{"formula": "Al/P-codoped HfO2 in the antipolar Pbca phase, 9.38 cation% Al and 9.38 cation% P", "case": "unstressed, disorder represented by a single Hf26Al3P3O64 quasirandom cell", "xc": "PBEsol", "remark": "not checked against measurements", "energy relative to the monoclinic phase [meV per formula unit]": 169.9}